DFT results

| compound | space group | method | remark | highest-frequency Γ mode without LO–TO splitting [cm-1] |
|---|---|---|---|---|
| TiSi3O8 | Pmmm | r2SCAN | without LO-TO splitting | 946 |